With HSE06 ΔSCF on r2SCAN+rVV10 geometries, we obtain for an In atom (bonded to 2 C and N, and to O of the surface) of intact adsorbed (3-dimethylaminopropyl)dimethylindium on clean amorphous InGaZnO4 (adsorbed at an areal density of 0.86/nm²) (remark: not checked against measurements; one small patch, and a learned potential made the glass; partly dissociated, with a bond stretched by over 18%; at best metastable, as a reacted form is lower) a core-level In 3d5/2 binding-energy shift (relative to In bonded to 3 C and N in gaseous InMe2(dmp)) of 1.72 eV.